Relaxed structures from a DFT study of In on As's site near the interface of HfO2 on In-terminated InAs(001)

They can include metastable forms and reference structures, such as a clean host or a free molecule. Learned potentials proposed many of the starting structures, and made any amorphous part.

A periodic cell (As79H4Hf84In97O190, charge +2), relaxed in HSE06:
454
Lattice="12.2171 12.2171 0 -12.2171 12.2171 0 -0.5656 0.4822 28.2393" pbc="T T T"
O -11.32 12.963 0.033
O 0.845 12.967 0.032
In -6.41 15.393 0.058
In -0.182 2.776 0.234
In -0.267 14.947 0.19
In 5.892 15.532 0.211
In -3.605 6.9 0.407
In -2.913 11.864 0.445
In 9.318 11.899 0.439
In -3.689 19.094 0.384
In -9.345 12.361 0.719
In 2.863 12.38 0.683
In 2.722 6.546 0.771
In 2.745 18.775 0.784
As -1.561 7.967 1.621
As -5.091 17.175 1.554
As -1.657 20.252 1.559
As 1.196 4.641 1.731
As -4.842 4.918 1.724
As 1.207 16.786 1.74
As -4.848 10.783 1.804
As 7.36 10.809 1.778
As 10.38 13.838 1.845
As -7.688 8.037 1.884
As 4.486 8.065 1.872
As -1.874 13.824 1.863
As -7.636 13.905 1.938
As 4.564 13.915 1.921
As 1.321 10.758 2.023
As 1.322 22.934 2.04
In -3.567 15.59 2.942
In -0.099 18.714 2.934
In 2.884 3.241 3.238
In -0.328 6.232 3.218
In -3.186 9.277 3.265
In 9.004 9.346 3.275
In 2.924 15.428 3.323
In 8.86 15.514 3.267
In -6.308 6.345 3.381
In 5.795 6.337 3.361
In -6.214 12.344 3.437
In 5.972 12.345 3.427
In -0.215 12.36 3.401
In 12.007 12.378 3.363
In -9.295 9.312 3.51
In 2.863 9.308 3.512
As 1.36 1.714 4.816
As -1.778 4.729 4.83
As 1.267 7.688 4.837
As 7.47 7.803 4.816
As -4.691 14.007 4.849
In -1.692 16.55 4.768
As 4.311 4.78 4.861
As -4.721 7.824 4.87
As -1.763 10.837 4.882
As 10.444 10.873 4.875
As 1.363 13.921 4.873
As 7.456 13.942 4.889
As 4.374 17 4.864
As 1.278 19.893 4.874
As -7.772 10.871 4.991
As 4.433 10.85 4.962
In -0.187 3.222 6.336
In -6.352 15.44 6.318
In -0.202 21.559 6.324
In -3.258 6.26 6.393
In 2.786 6.255 6.43
In -6.222 9.326 6.448
In -0.2 9.283 6.356
In -9.371 12.422 6.394
In -3.221 12.401 6.404
In 2.872 12.382 6.428
In 8.959 12.403 6.427
In 5.898 15.454 6.393
In 2.865 18.452 6.442
In 5.948 9.323 6.455
In 0.019 15.408 6.628
In -3.529 18.771 6.721
As -1.678 1.686 7.895
As -7.811 7.799 7.913
As -1.72 7.777 7.91
As 4.39 7.763 7.909
As 1.368 10.78 7.889
As 4.371 13.938 7.938
As -7.855 13.954 7.915
As -4.829 16.909 7.947
As 7.408 16.989 7.918
As 1.365 23.022 7.876
As 1.267 4.75 7.958
As 7.496 10.823 7.98
As -4.713 10.865 7.974
As -1.646 13.851 7.957
As -1.642 20.022 7.955
As 1.423 17.008 8.107
In -3.218 3.247 9.36
In -0.154 12.25 9.449
In -6.339 12.382 9.399
In 5.885 12.364 9.416
In -3.172 15.429 9.405
In -0.181 24.53 9.389
In 2.824 3.246 9.46
In -0.22 6.314 9.508
In 5.858 6.28 9.508
In -9.322 9.308 9.457
In -3.202 9.265 9.498
In 2.893 9.287 9.469
In 5.895 18.502 9.481
In -3.208 21.504 9.546
In 2.925 15.429 9.573
In -0.18 18.513 9.585
As -4.76 13.924 10.827
As 7.466 13.925 10.818
As -10.931 13.879 10.91
As 1.298 13.865 10.938
As -1.804 4.797 10.972
As 4.297 4.807 11.026
As -4.792 7.781 11.036
As 1.337 7.828 11.048
As -1.565 10.676 11.017
As -7.783 10.816 10.967
As 4.434 10.799 10.974
As -1.795 17.01 11.005
As -4.791 19.978 11.043
As -1.545 22.931 11.001
As 4.359 17.056 11.068
As 1.359 20.073 11.071
In -3.259 12.255 12.204
In 8.956 12.266 12.202
In -6.224 15.51 12.334
In -0.281 3.198 12.382
In -9.386 12.346 12.383
In 2.845 12.331 12.406
In -0.262 15.403 12.409
In 6.031 15.513 12.355
In -3.285 6.281 12.617
In -6.255 9.339 12.602
In 5.958 9.332 12.609
In -3.292 18.493 12.644
In 2.791 6.338 12.654
In 2.811 18.561 12.669
In -0.008 9.327 12.788
In -0.01 21.566 12.792
As -7.722 13.882 13.675
As -1.982 13.907 13.736
As 4.51 13.884 13.676
As 10.235 13.913 13.734
As -4.499 10.795 13.94
As 7.723 10.789 13.932
As 1.25 4.593 14.015
As 1.261 16.818 14.025
As -4.875 16.9 14.137
As -1.634 7.654 14.185
As 4.299 7.948 14.183
As -7.908 7.96 14.191
As 1.511 11.038 14.247
As -10.706 11.055 14.243
As 7.367 16.912 14.151
As -1.633 19.878 14.187
In 6.006 12.349 15.127
In -6.217 12.354 15.127
In -9.125 15.384 15.233
In 3.105 15.383 15.234
In -0.4 0.427 15.311
In -0.396 12.639 15.312
In -0.683 5.538 15.517
In -3.679 14.943 15.501
In 8.539 14.942 15.505
In -0.68 17.757 15.519
In -6.624 18.303 15.494
In 5.602 18.306 15.496
In -2.804 9.45 15.705
In -2.805 21.672 15.71
In -8.982 9.726 15.954
In 3.236 9.721 15.954
O -1.147 10.797 16.037
O -1.147 23.018 16.038
O -2.117 4.13 16.117
O 3.919 4.904 16.062
O -2.12 16.351 16.113
O 3.926 17.123 16.06
O -7.075 10.822 16.225
O 5.149 10.815 16.224
O -5.532 13.914 16.435
O 6.688 13.908 16.438
O -9.512 13.941 16.599
O 2.705 13.94 16.597
O -0.153 1.974 16.792
O -0.154 14.192 16.791
H -4.005 9.312 16.929
H 8.21 9.322 16.933
O -2.805 13.936 17.188
O 9.414 13.93 17.19
O 1.573 9.267 17.309
O 1.573 21.491 17.308
O 5.626 6.331 17.637
O -1.317 8.357 17.579
O 5.625 18.553 17.639
O -1.316 20.576 17.581
O -0.429 5.377 17.686
O -3.779 6.542 17.655
Hf -0.268 10.112 17.735
O -0.429 17.594 17.685
O -3.779 18.761 17.654
Hf -0.268 22.335 17.737
Hf -1.506 3.227 17.826
O -8.09 9.061 17.809
O 4.127 9.06 17.809
Hf -1.505 15.446 17.823
Hf -10.765 13.912 18.026
Hf 1.452 13.909 18.025
Hf 3.869 5.301 18.071
Hf 3.871 17.52 18.07
Hf -6.538 10.37 18.178
Hf 5.679 10.369 18.18
O -11.428 11.947 18.303
O 0.793 11.944 18.299
Hf -6.373 14.042 18.271
Hf 5.843 14.041 18.271
O -7.518 15.588 18.311
O 4.7 15.589 18.309
Hf -1.977 6.723 18.499
O -4.682 11.4 18.519
O 7.534 11.398 18.525
O -7.301 12.296 18.493
O 4.915 12.295 18.492
Hf -1.977 18.942 18.498
O 2.283 3.929 18.552
O -2.1 10.902 18.606
O 10.117 10.904 18.611
O 2.283 16.149 18.552
O 2.294 6.546 18.689
O 2.295 18.766 18.689
Hf -3.138 12.719 18.797
Hf 9.076 12.719 18.801
Hf -5.132 6.816 18.99
O -5.305 8.891 18.985
O 6.909 8.888 18.992
Hf -5.133 19.03 18.989
O -2.473 4.59 19.139
Hf 2.576 8.684 19.083
O -2.472 16.809 19.14
Hf 2.577 20.903 19.082
O 0.11 3.094 19.197
O 0.111 15.312 19.196
O -4.659 14.253 19.262
O 7.556 14.252 19.263
Hf 0.773 5.168 19.433
Hf 0.775 17.386 19.435
O -2.186 14.344 19.641
O 10.029 14.343 19.643
O 0.465 9.616 19.673
Hf -3.579 9.967 19.714
Hf 8.637 9.967 19.719
O -9.61 13.525 19.674
O 2.606 13.528 19.673
O 0.464 21.835 19.673
O -9.318 10.601 19.756
O 2.899 10.599 19.757
O -3.2 7.785 19.859
O -3.199 20 19.86
O 4.356 5.135 20.047
O -0.466 6.861 19.973
O 4.355 17.354 20.045
O -0.466 19.078 19.973
O -4.98 5.087 20.081
O -4.978 17.301 20.08
O -7.894 7.931 20.194
O 4.325 7.925 20.189
O -6.88 10.464 20.238
O 5.336 10.466 20.239
Hf -8.735 15.448 20.22
Hf 3.482 15.45 20.221
Hf -3.748 15.725 20.314
Hf 8.464 15.728 20.314
Hf -11.001 11.5 20.398
Hf 1.215 11.498 20.398
O -7.162 14.118 20.417
O 5.053 14.119 20.418
Hf -7.983 12.136 20.451
Hf 4.232 12.138 20.453
O -0.487 12.53 20.58
O 11.73 12.527 20.59
O 8.997 11.85 20.74
O -3.217 11.851 20.732
O 2.137 4.91 20.986
O 2.139 17.129 20.988
Hf -0.69 2.382 21.103
O 1.827 7.858 21.104
Hf -0.681 14.598 21.1
O 1.827 20.078 21.104
O -2.003 9.54 21.233
O -2.003 21.755 21.237
Hf -0.068 8.419 21.262
Hf -0.069 20.636 21.26
O -0.299 4.54 21.391
Hf 3.454 6.519 21.417
O -0.293 16.759 21.392
Hf 3.453 18.739 21.417
O -5.349 7.318 21.468
Hf -6.614 8.916 21.499
Hf 5.605 8.914 21.493
O -5.348 19.529 21.464
O -4.553 9.774 21.692
O 7.664 9.769 21.692
O 1.21 2.526 21.837
O -9.579 12.178 21.818
O 2.636 12.181 21.817
O 1.215 14.749 21.839
O -6.422 12.354 21.902
O 5.79 12.357 21.906
O -2.505 3.251 21.981
O -3.351 5.869 22.048
Hf -3.354 7.966 22.006
O -5.25 15.514 22.021
O -2.495 15.46 21.983
O 6.962 15.519 22.023
O -3.347 18.08 22.05
Hf -3.352 20.179 22.005
Hf -1.653 11.515 22.076
Hf 10.562 11.516 22.084
O 0.386 10.453 22.166
O 0.39 22.666 22.168
Hf -5.326 5.319 22.322
O -8.493 15.123 22.264
O 3.724 15.129 22.266
Hf -5.327 17.533 22.312
O -7.23 17.838 22.527
O 4.988 17.845 22.519
O -1.372 7.46 22.648
Hf -6.71 14.187 22.584
Hf 5.506 14.191 22.59
O -1.069 1.178 22.702
O -1.043 13.388 22.703
O -1.369 19.674 22.653
Hf -1.67 5.103 22.803
O -8.004 8.071 22.788
O 4.213 8.067 22.776
Hf -1.66 17.322 22.802
Hf 1.399 4.471 22.869
Hf 1.413 16.688 22.878
Hf -5.074 11.41 23.149
O -6.641 10.113 23.232
O 5.576 10.109 23.228
Hf 7.137 11.416 23.152
Hf -9.898 13.676 23.21
Hf 2.32 13.679 23.212
O 2.717 5.885 23.313
O 2.72 18.113 23.312
O 9.023 12.246 23.426
O -3.192 12.259 23.408
O 0.067 5.636 23.821
O 0.077 17.855 23.827
O -3.625 8.071 23.97
O -1.384 10.629 24.047
Hf -2.385 14.169 23.966
Hf 9.817 14.171 23.982
O -3.623 20.286 23.969
O -1.151 3.524 24.129
O -8.135 13.284 24.093
O -5.526 13.284 24.082
O 4.076 13.283 24.098
O 6.696 13.294 24.08
O -1.137 15.742 24.125
O -1.377 22.845 24.054
O 1.877 3.168 24.305
O -5.361 5.358 24.342
O -11.217 12.652 24.334
O 1.885 15.386 24.322
O -5.346 17.559 24.334
Hf 4.497 6.162 24.433
Hf 0.714 10.604 24.369
O 1.021 12.652 24.354
Hf 4.511 18.384 24.427
Hf 0.725 22.823 24.357
Hf 4.25 9.263 24.548
Hf -7.959 9.272 24.561
O -2.401 5.752 24.679
O 0.372 8.602 24.702
O -9.476 10.601 24.711
O 2.734 10.589 24.704
O -2.39 17.965 24.68
O 0.374 20.821 24.713
Hf -1.639 7.845 24.793
Hf -1.638 20.061 24.8
O -3.83 15.238 24.896
O 8.373 15.249 24.901
O -4.473 10.543 24.957
O 7.733 10.543 24.959
O -6.471 7.836 25.068
O 5.744 7.822 25.053
O 3.174 7.664 25.265
O 3.18 19.886 25.285
O 4.122 16.785 25.43
O -1.594 13.172 25.52
O 10.624 13.168 25.521
O -8.094 16.794 25.474
Hf -2.62 11.206 25.646
Hf 9.589 11.21 25.639
Hf -0.656 4.831 25.708
Hf -4.743 8.589 25.718
Hf 7.465 8.591 25.702
Hf -0.635 17.043 25.704
Hf -3.98 4.885 25.876
Hf -5.204 14.037 25.935
Hf -3.977 17.104 25.852
O -2.539 9.139 26.034
Hf -8.302 12.284 25.991
Hf 3.899 12.254 25.987
Hf 6.991 14.044 25.952
O -2.542 21.36 26.032
Hf 1.329 7.393 26.105
O 5.021 10.441 26.052
O -7.182 10.467 26.057
Hf 1.332 19.607 26.107
O 1.347 5.363 26.173
O -0.701 6.84 26.239
O 1.367 17.577 26.181
O -0.695 19.05 26.244
Hf 2.492 3.686 26.267
O 0.227 11.126 26.323
Hf -11.883 13.235 26.277
Hf 0.328 13.23 26.28
Hf 2.53 15.904 26.287
O 0.255 23.347 26.32
O -9.805 13.663 26.47
O 2.416 13.665 26.524
O 0.252 3.139 26.562
O -4.14 6.765 26.625
O 0.264 15.36 26.57
O -4.137 18.981 26.605
O -4.01 12.698 26.659
O 8.212 12.713 26.655
O -6.954 13.548 26.692
O 5.274 13.463 26.679
O -5.317 15.858 26.948
O -2.192 4.355 26.969
O 6.886 15.864 26.97
O -2.182 16.557 26.967
H 2.873 6.714 27.431
H 2.862 18.891 27.451
O 6.894 8.916 27.647
O -5.306 8.915 27.663
O -2.129 11.168 27.663
O 10.1 11.181 27.661
O 0.987 8.464 27.758
O 0.991 20.672 27.773
O -8.695 11.526 27.865
O 3.504 11.503 27.864
O -8.947 16.209 28.008
O 3.372 16.287 27.99
In -0.347 22.314 28.149
In -7.031 10.136 28.208
In -0.391 10.051 28.186
In 5.165 10.126 28.207

A periodic cell (As79H4Hf84In97O190, charge +1, net moment 1 μB), relaxed in HSE06:
454
Lattice="12.2171 12.2171 0 -12.2171 12.2171 0 -0.5656 0.4822 28.2393" pbc="T T T"
O -11.32 12.969 0.035
O 0.876 12.966 0.041
In -6.381 15.462 0.12
In -0.172 2.773 0.241
In -0.224 14.971 0.227
In 5.898 15.526 0.225
In -3.606 6.897 0.411
In -2.908 11.869 0.445
In 9.314 11.907 0.437
In -3.658 19.105 0.393
In -9.346 12.353 0.727
In 2.866 12.361 0.718
In 2.729 6.543 0.772
In 2.723 18.769 0.788
As -1.615 20.272 1.528
As -1.563 7.966 1.625
As -4.996 17.157 1.61
As 1.203 4.638 1.737
As -4.842 4.917 1.733
As -4.851 10.784 1.795
As 7.358 10.818 1.779
As 1.187 16.832 1.753
As -7.695 8.03 1.874
As 4.498 8.054 1.874
As -1.866 13.817 1.851
As 10.385 13.838 1.85
As -7.635 13.903 1.929
As 4.553 13.924 1.936
As 1.314 10.741 2.042
As 1.326 22.929 2.04
In -3.499 15.551 3.073
In -0.258 18.663 3.069
In 2.893 3.234 3.245
In -0.325 6.232 3.219
In 9.032 9.343 3.241
In -3.194 9.282 3.265
In 2.883 15.447 3.309
In 8.863 15.511 3.27
In -6.325 6.344 3.382
In 5.827 6.325 3.354
In -6.232 12.328 3.435
In -0.22 12.372 3.401
In 5.968 12.35 3.43
In 12.014 12.369 3.365
In -9.288 9.311 3.515
In 2.874 9.296 3.517
In -1.606 16.743 4.716
As 1.363 1.712 4.82
As -1.775 4.729 4.833
As 1.27 7.683 4.842
As 7.49 7.812 4.804
As 1.305 19.917 4.849
As 4.325 4.779 4.858
As -4.727 7.821 4.868
As -1.766 10.837 4.882
As 10.451 10.863 4.875
As 1.35 13.926 4.88
As 7.456 13.943 4.894
As -4.732 13.954 4.858
As 4.355 17 4.863
As 4.436 10.849 4.967
As -7.773 10.864 4.993
In -0.183 3.221 6.338
In -6.347 15.43 6.32
In -0.172 21.547 6.312
In 2.797 6.25 6.427
In -3.262 6.261 6.391
In -0.202 9.285 6.353
In 5.963 9.319 6.444
In -9.365 12.417 6.396
In -3.232 12.396 6.409
In 2.861 12.388 6.416
In 8.966 12.396 6.42
In 5.885 15.458 6.384
In 2.834 18.458 6.438
In -6.23 9.319 6.451
In -0.08 15.414 6.582
In -3.495 18.763 6.694
As -1.677 1.684 7.895
As -1.72 7.775 7.91
As 4.401 7.762 7.904
As 1.37 10.777 7.888
As 4.367 13.934 7.934
As -7.856 13.953 7.922
As -4.816 16.913 7.932
As 7.403 16.986 7.915
As 4.399 20.004 7.912
As 1.367 23.026 7.882
As 1.273 4.749 7.959
As 7.501 10.823 7.979
As -4.717 10.851 7.98
As -1.653 13.826 7.969
As -1.63 20.027 7.953
As 1.395 16.977 8.076
In -3.221 3.246 9.355
In -6.338 12.376 9.399
In 5.885 12.364 9.408
In -3.173 15.423 9.394
In -0.179 24.531 9.389
In 2.827 3.243 9.463
In -0.217 6.313 9.505
In 5.872 6.272 9.495
In -9.321 9.304 9.454
In -3.205 9.258 9.5
In 2.898 9.285 9.46
In -0.158 12.241 9.45
In 5.889 18.498 9.479
In -3.2 21.501 9.537
In 2.908 15.432 9.554
In -0.17 18.499 9.566
As -4.762 13.923 10.826
As 7.466 13.923 10.817
As -10.932 13.88 10.914
As 1.299 13.859 10.935
As -1.804 4.796 10.97
As 4.304 4.81 11.023
As -4.794 7.773 11.039
As 1.341 7.828 11.045
As -1.565 10.666 11.023
As -7.785 10.812 10.969
As 4.437 10.797 10.972
As -1.793 17.006 10.996
As -4.786 19.976 11.037
As -1.544 22.93 11.001
As 4.353 17.048 11.062
As 1.357 20.066 11.065
In -3.256 12.257 12.198
In 8.96 12.267 12.2
In -6.223 15.509 12.332
In -0.281 3.2 12.382
In -9.386 12.344 12.383
In 2.846 12.329 12.402
In -0.263 15.4 12.401
In 6.027 15.51 12.35
In -3.284 6.278 12.617
In 2.796 6.338 12.649
In -6.257 9.335 12.599
In 5.962 9.328 12.603
In -3.286 18.489 12.634
In 2.811 18.558 12.662
In -0.008 9.323 12.787
In -0.007 21.561 12.785
As -7.724 13.884 13.675
As -1.98 13.905 13.736
As 4.509 13.882 13.676
As 10.236 13.913 13.736
As -4.503 10.8 13.934
As 7.723 10.792 13.929
As 1.25 4.598 14.015
As 1.259 16.817 14.022
As -4.872 16.899 14.135
As 7.365 16.908 14.149
As -1.636 7.654 14.187
As 4.303 7.948 14.183
As -7.909 7.957 14.19
As 1.514 11.036 14.246
As -10.705 11.052 14.241
As -1.633 19.877 14.184
In 6.005 12.349 15.129
In -6.22 12.357 15.127
In -9.128 15.385 15.232
In 3.101 15.382 15.232
In -0.396 0.426 15.31
In -0.393 12.638 15.31
In -0.684 5.541 15.519
In -3.678 14.942 15.499
In 8.54 14.942 15.505
In -0.681 17.757 15.518
In -6.621 18.301 15.493
In 5.602 18.304 15.494
In -2.813 9.463 15.69
In -2.809 21.677 15.697
In -8.982 9.725 15.952
In 3.236 9.721 15.953
O -1.148 10.798 16.036
O -1.149 23.018 16.037
O -2.117 4.13 16.118
O 3.92 4.904 16.061
O -2.121 16.351 16.114
O 3.925 17.121 16.058
O -7.074 10.823 16.225
O 5.149 10.816 16.225
O -5.532 13.914 16.436
O 6.689 13.907 16.44
O -9.514 13.942 16.598
O 2.701 13.94 16.596
O -0.154 1.974 16.792
O -0.156 14.191 16.792
H -3.995 9.312 16.93
H 8.218 9.311 16.93
O -2.806 13.936 17.189
O 9.414 13.931 17.191
O 1.572 9.268 17.31
O 1.572 21.491 17.307
O 5.626 6.333 17.636
O -1.311 8.355 17.585
O 5.626 18.552 17.637
O -1.312 20.574 17.582
O -0.428 5.377 17.687
O -3.779 6.541 17.656
Hf -0.27 10.111 17.735
O -0.429 17.594 17.685
O -3.779 18.76 17.655
Hf -0.27 22.332 17.736
Hf -1.505 3.227 17.826
O -8.09 9.062 17.808
O 4.127 9.062 17.809
Hf -1.506 15.446 17.824
Hf -10.765 13.911 18.027
Hf 1.451 13.909 18.026
Hf 3.869 5.302 18.07
Hf 3.869 17.519 18.067
Hf -6.539 10.371 18.18
Hf 5.678 10.37 18.181
O -11.427 11.946 18.303
O 0.791 11.945 18.301
Hf -6.372 14.042 18.273
Hf 5.843 14.041 18.273
O -7.517 15.589 18.309
O 4.699 15.589 18.306
Hf -1.977 6.724 18.501
O -4.682 11.401 18.52
O 7.534 11.399 18.524
O -7.302 12.297 18.493
O 4.914 12.296 18.493
O 2.282 16.149 18.549
Hf -1.976 18.942 18.5
O 2.283 3.931 18.55
O -2.1 10.903 18.607
O 10.117 10.903 18.61
O 2.295 6.548 18.688
O 2.295 18.766 18.688
Hf -3.139 12.719 18.798
Hf 9.077 12.719 18.801
Hf -5.133 6.815 18.991
O -5.306 8.891 18.985
O 6.909 8.89 18.991
Hf -5.133 19.031 18.991
O -2.471 4.59 19.14
Hf 2.575 8.686 19.083
O -2.471 16.809 19.14
Hf 2.576 20.904 19.082
O 0.111 3.094 19.197
O 0.111 15.312 19.197
O -4.659 14.253 19.263
O 7.557 14.252 19.263
Hf 0.773 5.169 19.435
Hf 0.774 17.385 19.436
O -2.186 14.345 19.641
O 10.03 14.343 19.643
O 0.464 9.616 19.673
Hf -3.579 9.968 19.716
Hf 8.637 9.967 19.72
O -9.608 13.529 19.673
O 2.608 13.531 19.672
O 0.464 21.834 19.672
O -9.318 10.601 19.755
O 2.898 10.601 19.757
O -3.2 7.786 19.859
O -3.2 20.003 19.86
O 4.356 5.136 20.045
O -0.465 6.861 19.975
O 4.355 17.354 20.042
O -0.466 19.078 19.974
O -4.979 5.087 20.079
O -4.977 17.302 20.079
O -7.892 7.932 20.191
O 4.326 7.928 20.188
O -6.881 10.466 20.238
O 5.334 10.467 20.24
Hf -8.734 15.449 20.221
Hf 3.482 15.451 20.22
Hf -3.749 15.727 20.316
Hf 8.464 15.729 20.315
Hf -11.002 11.498 20.4
Hf 1.213 11.497 20.401
O -7.162 14.119 20.417
O 5.054 14.121 20.417
Hf -7.983 12.138 20.453
Hf 4.231 12.14 20.454
O -0.487 12.531 20.584
O 11.732 12.529 20.59
O -3.216 11.851 20.732
O 9 11.851 20.737
O 2.139 4.911 20.985
O 2.139 17.128 20.985
Hf -0.688 2.383 21.104
O 1.828 7.86 21.103
Hf -0.684 14.6 21.103
O 1.828 20.079 21.102
O -2.003 9.54 21.233
O -2.003 21.756 21.236
Hf -0.067 8.421 21.264
Hf -0.068 20.637 21.263
O -0.297 4.541 21.391
Hf 3.455 6.521 21.415
O -0.294 16.76 21.392
Hf 3.454 18.738 21.413
O -5.348 7.317 21.467
Hf -6.612 8.916 21.498
Hf 5.606 8.916 21.495
O -5.347 19.532 21.466
O -4.553 9.774 21.691
O 7.664 9.772 21.692
O 1.211 2.528 21.837
O -9.58 12.18 21.816
O 2.634 12.183 21.817
O 1.212 14.748 21.841
O -6.423 12.355 21.904
O 5.789 12.358 21.905
O -2.503 3.252 21.981
O -3.348 5.869 22.045
Hf -3.353 7.967 22.008
O -5.251 15.517 22.022
O -2.497 15.465 21.982
O 6.963 15.52 22.023
O -3.346 18.082 22.048
Hf -3.351 20.181 22.008
Hf -1.654 11.516 22.081
Hf 10.563 11.517 22.085
O 0.385 10.452 22.166
O 0.389 22.665 22.166
Hf -5.323 5.319 22.325
O -8.492 15.126 22.263
O 3.722 15.129 22.264
Hf -5.324 17.534 22.32
O -7.228 17.84 22.521
O 4.99 17.842 22.515
O -1.37 7.46 22.649
Hf -6.711 14.188 22.589
Hf 5.504 14.191 22.59
O -1.068 1.179 22.701
O -1.052 13.391 22.704
O -1.368 19.676 22.653
Hf -1.667 5.105 22.805
O -8 8.068 22.782
O 4.215 8.067 22.776
Hf -1.662 17.321 22.806
Hf 1.404 4.472 22.87
Hf 1.411 16.689 22.877
O -6.642 10.112 23.231
O 5.575 10.112 23.228
Hf -5.077 11.413 23.158
Hf 7.135 11.418 23.158
Hf -9.898 13.677 23.214
Hf 2.317 13.68 23.217
O 2.719 5.889 23.308
O 2.719 18.113 23.305
O 9.022 12.25 23.422
O -3.193 12.256 23.411
O 0.07 5.637 23.822
O 0.076 17.852 23.827
O -3.624 8.07 23.969
Hf -2.387 14.166 23.98
Hf 9.817 14.173 23.982
O -3.622 20.289 23.97
O -1.149 3.525 24.128
O -1.384 10.628 24.05
O -8.135 13.283 24.089
O -5.523 13.288 24.081
O 4.078 13.283 24.094
O 6.695 13.297 24.079
O -1.141 15.74 24.129
O -1.377 22.85 24.052
O 1.878 3.17 24.307
O -5.357 5.357 24.34
O -11.214 12.651 24.336
O 1.881 15.388 24.319
O -5.35 17.565 24.337
Hf 4.503 6.163 24.429
Hf 0.713 10.606 24.378
O 1.014 12.652 24.352
Hf 4.509 18.382 24.423
Hf 0.722 22.821 24.366
Hf -7.96 9.267 24.559
Hf 4.251 9.265 24.552
O -2.397 5.753 24.678
O 0.373 8.602 24.704
O -9.476 10.598 24.706
O 2.734 10.591 24.703
O -2.392 17.967 24.679
O 0.373 20.82 24.711
Hf -1.638 7.844 24.796
Hf -1.637 20.061 24.802
O -3.834 15.241 24.896
O 8.372 15.251 24.897
O -4.476 10.542 24.96
O 7.732 10.546 24.961
O -6.47 7.83 25.064
O 5.745 7.826 25.054
O 3.176 7.664 25.264
O 3.179 19.882 25.274
O 4.122 16.778 25.415
O -1.59 13.167 25.524
O 10.627 13.172 25.518
O -8.094 16.79 25.451
Hf 9.589 11.215 25.64
Hf -0.651 4.829 25.709
Hf -4.745 8.586 25.72
Hf 7.467 8.59 25.71
Hf -2.621 11.205 25.651
Hf -0.639 17.041 25.71
Hf -3.974 4.884 25.88
Hf -5.211 14.038 25.944
Hf -3.973 17.101 25.866
O -2.541 9.136 26.033
Hf -8.31 12.269 25.992
Hf 3.897 12.258 25.992
Hf 6.989 14.05 25.95
O -2.539 21.364 26.031
Hf 1.332 7.39 26.108
O 5.018 10.442 26.057
O -7.188 10.45 26.06
Hf 1.335 19.604 26.111
O 1.353 5.361 26.174
O -0.698 6.837 26.241
O 1.364 17.573 26.181
O -0.694 19.049 26.244
Hf 2.506 3.685 26.272
O 0.234 11.126 26.329
Hf -11.881 13.234 26.282
Hf 0.335 13.234 26.292
Hf 2.533 15.904 26.286
O 0.251 23.347 26.322
O -9.802 13.667 26.47
O 2.418 13.672 26.5
O 0.256 3.14 26.564
O -4.138 6.763 26.625
O 8.21 12.721 26.65
O 0.257 15.358 26.577
O -4.136 18.983 26.609
O -4.005 12.701 26.655
O -6.947 13.506 26.681
O 5.274 13.466 26.678
O -2.191 4.354 26.966
O -5.323 15.859 26.953
O 6.891 15.866 26.973
O -2.188 16.566 26.966
H 2.876 6.716 27.429
H 2.857 18.916 27.445
O 6.896 8.914 27.649
O -5.305 8.908 27.663
O -2.126 11.164 27.663
O 10.099 11.204 27.651
O 0.991 8.461 27.76
O 0.991 20.678 27.764
O -8.705 11.516 27.863
O 3.502 11.509 27.866
O -8.914 16.239 27.997
O 3.387 16.287 27.979
In -0.387 10.05 28.193
In -7.038 10.125 28.214
In 5.169 10.127 28.212
In -0.368 22.299 28.16
